Computed values

Ge3SSe3Te2 (P3m1)
functional: N12-SX
D(E) averaged from about 0.2 eV below to about 0.2 eV above E_F: 0.348 states/eV per atom

HgCd4O5 (C2/m), +3.6% biaxial strain in the (001) plane, other dimensions held
functional: DFT (r2SCAN)
remark: doubtful: the average over energy may be far from the value at the Fermi level itself, and can even change the other way
D(E) averaged from about 0.2 eV below to about 0.2 eV above E_F: 0.246 states/eV per atom

Cr2B (I4/mcm), -2% biaxial strain in the (001) plane
functional: DFT-PBEsol
D(E) averaged from about 0.2 eV below to about 0.2 eV above E_F: 0.807 states/eV per atom
elastic strain energy: 13.66 meV per atom
⟨σ_∥⟩ (tension positive): -12.43 GPa

Li7Rh (Fm-3m), +2.25% shear strain between [001] and [110]
functional: DFT (r2SCAN)
D(E) averaged from about 0.2 eV below to about 0.2 eV above E_F: 0.374 states/eV per atom
elastic strain energy: 0.771 meV per atom
tangential stress: 0.495 GPa

VAg5Zn4 (P4/mmm)
functional: r²SCAN+rVV10
D(E) averaged from about 0.2 eV below to about 0.2 eV above E_F: 0.349 states/eV per atom
spin polarization around the Fermi energy: 8.56 %
largest on-site spin moment: 2.029 μB

CuIr6Fe (P4/mmm), -2.4% uniaxial strain along [110]
functional: HSE12s
D(E) averaged from about 0.2 eV below to about 0.2 eV above E_F: 0.634 states/eV per atom
spin polarization around the Fermi energy: -32.88 %
largest on-site spin moment: 3.817 μB

Y2SiSe (R-3m)
functional: optB86b-vdW
D(E) averaged from about 0.2 eV below to about 0.2 eV above E_F: 0.227 states/eV per atom
mean magnitude of the group velocity on the Fermi surface: 4.644 10⁵ m/s

Al5InAg (P4/mmm), on the lattice of AgInGa5
functional: DFT-PBEsol
D(E) averaged from about 0.2 eV below to about 0.2 eV above E_F: 0.373 states/eV per atom

Co4Ir (I4/m)
functional: DFT (LDA)
D(E) averaged from about 0.2 eV below to about 0.2 eV above E_F: 1.649 states/eV per atom
spin polarization around the Fermi energy: -3.25 %
largest on-site spin moment: 1.275 μB

InTi3O (Cmcm), at 9 GPa
functional: DFT-PBEsol
D(E) averaged from about 0.2 eV below to about 0.2 eV above E_F: 0.561 states/eV per atom

CuTiSc2 (P4/mmm), -1.5% uniaxial strain along [001]
functional: DFT-PBEsol
D(E) averaged from about 0.2 eV below to about 0.2 eV above E_F: 1.126 states/eV per atom
mean magnitude of the group velocity on the Fermi surface: 2.493 10⁵ m/s
elastic strain energy: 0.628 meV per atom
applied uniaxial stress (σ > 0 for tension): -0.839 GPa

CuRu (Pm-3m)
functional: optB88-vdW
D(E) averaged from about 0.2 eV below to about 0.2 eV above E_F: 1.458 states/eV per atom
mean magnitude of the group velocity on the Fermi surface: 3.398 10⁵ m/s

GaZnAg6 (P-6m2), at 6 GPa
functional: r²SCAN+D3(BJ)
remark: doubtful: the k-mesh, or the interpolation on it, may be too coarse
D(E) averaged from about 0.2 eV below to about 0.2 eV above E_F: 0.269 states/eV per atom

UAsSe (P4/nmm)
functional: DFT (r2SCAN)
D(E) averaged from about 0.2 eV below to about 0.2 eV above E_F: 0.697 states/eV per atom
spin polarization around the Fermi energy: 81.21 %
largest on-site spin moment: 2.538 μB
measured: ordered moment 1.5 μB (ZrSiS type, for U)

NiAs-type VS, at 7.5 GPa
functional: DFT (r2SCAN)
D(E) averaged from about 0.2 eV below to about 0.2 eV above E_F: 0.686 states/eV per atom
mean magnitude of the group velocity on the Fermi surface: 3.869 10⁵ m/s

InCuNi2 (Fm-3m)
functional: DFT (r2SCAN)
D(E) averaged from about 0.2 eV below to about 0.2 eV above E_F: 0.593 states/eV per atom
mean magnitude of the group velocity on the Fermi surface: 5.060 10⁵ m/s

CuV2Ti (P4mm)
functional: MS-B86bl
D(E) averaged from about 0.2 eV below to about 0.2 eV above E_F: 1.142 states/eV per atom
mean magnitude of the group velocity on the Fermi surface: 2.529 10⁵ m/s

Cs2RbRhO6 (Fm-3m), +1% biaxial strain in the (001) plane
functional: DFT-PBEsol
remark: doubtful: the average over energy may be far from the value at the Fermi level itself, and can even change the other way
D(E) averaged from about 0.2 eV below to about 0.2 eV above E_F: 1.402 states/eV per atom

NiAs-type NbS, at 2.5 GPa
functional: DFT (r2SCAN)
D(E) averaged from about 0.2 eV below to about 0.2 eV above E_F: 0.649 states/eV per atom
mean magnitude of the group velocity on the Fermi surface: 5.399 10⁵ m/s

W2Ta2Ti2C3 (C2/m)
functional: optB88-vdW
remark: doubtful
D(E) averaged from about 0.2 eV below to about 0.2 eV above E_F: 0.327 states/eV per atom

trigonal BaSi2 (P-3m1), -0.75% biaxial strain in the (11-20) plane
functional: DFT (r2SCAN)
D(E) averaged from about 0.2 eV below to about 0.2 eV above E_F: 0.296 states/eV per atom
mean magnitude of the group velocity on the Fermi surface: 5.784 10⁵ m/s
elastic strain energy: 1.074 meV per atom
⟨σ_∥⟩ (tension positive): -0.854 GPa

Al6CuNiPt2 (P3m1), on the lattice of Pt2NiAgAl6
functional: vdW-DF2
D(E) averaged from about 0.2 eV below to about 0.2 eV above E_F: 0.200 states/eV per atom

AlTi2C MAX phase (P6_3/mmc), -1% uniaxial strain along [0001]
functional: MS-PBEl
D(E) averaged from about 0.2 eV below to about 0.2 eV above E_F: 0.326 states/eV per atom

Al3CoRu2 (P4/mmm)
functional: DFT-PBEsol
D(E) averaged from about 0.2 eV below to about 0.2 eV above E_F: 0.676 states/eV per atom